Compound & Theory & Remark & Stretched Ir-C bond length in the TS geometry (bond breaking) [Å] & Transition-state C–O distance for the bond being formed [Å] & ν$_{imag}$ of the transition state (magnitude, slab frozen) [cm⁻¹] & net QTAIM charge on the adsorbate in the transition state [e] & E$_{ZPE}$(TS) − E$_{ZPE}$(IS) [eV] \\
\hline
reaction IrCp(CO)2* + O* → IrCp(CO)* + CO2* on Ir(100) & rev-vdW-DF2 & the saddle is only one stage's, and another may be higher; DFT didn't follow the whole path & 3.10 & 1.35 & 226 & -0.66 & -0.09 \\